Simulation summary

1. Sn3Ge4C (P3m1), +2% uniaxial strain along [0001]: vdW-DF3-opt1 (remark: doubtful) electronic density of states near the Fermi level (within about 0.2 eV) 0.153 states/eV per atom
2. Hf2RhAu (P4/mmm): DFT (LDA) electronic density of states near the Fermi level (within about 0.2 eV) 0.838 states/eV per atom, mean Fermi speed 4.512 10⁵ m/s
3. MoTiSiGe3 (C2), -2.25% biaxial strain in the (010) plane, other dimensions held: r2SCAN+SOC electronic density of states near the Fermi level (within about 0.2 eV) 0.342 states/eV per atom, strain energy 21.89 meV per atom, direction-averaged in-plane stress σip (positive for tension) -11.21 GPa
4. Er2SbO2 (I4/mmm): DFT-PBEsol (remark: doubtful) electronic density of states near the Fermi level (within about 0.2 eV) 2.212 states/eV per atom
5. Au2AgIn2Sn (P-4m2), -2.25% biaxial strain in the (001) plane: DFT-PBEsol electronic density of states near the Fermi level (within about 0.2 eV) 0.336 states/eV per atom, direction-averaged in-plane stress σip (positive for tension) -0.982 GPa
6. Co3PtN (Pm-3m), -1% biaxial strain in the (001) plane: DFT-PBEsol electronic density of states near the Fermi level (within about 0.2 eV) 1.025 states/eV per atom, near-EF spin polarization -60.87 %, maximum atom-resolved spin moment 1.496 μ_B, strain energy 3.403 meV per atom, direction-averaged in-plane stress σip (positive for tension) -5.277 GPa
7. Pt2Rh (I4/mmm): HISS electronic density of states near the Fermi level (within about 0.2 eV) 0.864 states/eV per atom, mean Fermi speed 5.723 10⁵ m/s
8. La2PtCuZn4 (Amm2): vdW-DF-cx electronic density of states near the Fermi level (within about 0.2 eV) 0.460 states/eV per atom
9. La4Pt (P2/m): AM05+U electronic density of states near the Fermi level (within about 0.2 eV) 1.380 states/eV per atom
10. CaLaRu2Sn2 (P4mm): hybrid DFT (HSE06) electronic density of states near the Fermi level (within about 0.2 eV) 0.441 states/eV per atom
11. LaGeAl (P63/mmc): rVV10 (remark: doubtful) electronic density of states near the Fermi level (within about 0.2 eV) 0.315 states/eV per atom
12. Sc3Au2Sn3 (P-62m): MS2 electronic density of states near the Fermi level (within about 0.2 eV) 0.540 states/eV per atom
13. Nb2Ti3Ir (R-3m): DFT-PBEsol electronic density of states near the Fermi level (within about 0.2 eV) 0.966 states/eV per atom, GH 71.98 GPa, Hill-averaged Young's modulus 190.6 GPa, C11 257.4 GPa, C12 103.3 GPa, C13 155.3 GPa
14. LaMgNi2Ga2 (P-3m1), at 6 GPa: AM05 electronic density of states near the Fermi level (within about 0.2 eV) 0.590 states/eV per atom
15. Ti3In (I4/mmm): r2SCAN+D3(BJ)-ATM electronic density of states near the Fermi level (within about 0.2 eV) 0.791 states/eV per atom, mean Fermi speed 2.736 10⁵ m/s
16. Ti3SSe3Te2 (P3m1): BEEF-vdW electronic density of states near the Fermi level (within about 0.2 eV) 0.410 states/eV per atom
17. BaMgAg (I4/mmm): PBEsol+SOC electronic density of states near the Fermi level (within about 0.2 eV) 0.771 states/eV per atom
18. TaO (R-3m), at 4 GPa: hybrid DFT (HSE06) electronic density of states near the Fermi level (within about 0.2 eV) 0.356 states/eV per atom, mean Fermi speed 9.419 10⁵ m/s
19. gray tin (Sn), +1.2% biaxial strain in the (001) plane: DFT (LDA) electronic density of states near the Fermi level (within about 0.2 eV) 0.073 states/eV per atom, strain energy 1.790 meV per atom, direction-averaged in-plane stress σip (positive for tension) 0.722 GPa
20. ScZrCoZn (P4mm), +3% shear strain between [001] and [100]: hybrid DFT (HSE06) electronic density of states near the Fermi level (within about 0.2 eV) 0.446 states/eV per atom, near-EF spin polarization -9.12 %, maximum atom-resolved spin moment 1.789 μ_B, strain energy 4.008 meV per atom, τ 2.376 GPa
21. RhSb (P63/mmc): HISS electronic density of states near the Fermi level (within about 0.2 eV) 0.328 states/eV per atom, mean Fermi speed 10.29 10⁵ m/s
22. Sc3C2 (R-3m), on the lattice of Sc3N2: hybrid DFT (HSE06) electronic density of states near the Fermi level (within about 0.2 eV) 0.268 states/eV per atom
23. L21 MnIr2Al: hybrid DFT (HSE06) electronic density of states near the Fermi level (within about 0.2 eV) 0.300 states/eV per atom, near-EF spin polarization 51.73 %, maximum atom-resolved spin moment 4.090 μ_B
24. AgCu5 (P-62m), on the lattice of AgZn5: DFT (LDA) electronic density of states near the Fermi level (within about 0.2 eV) 0.310 states/eV per atom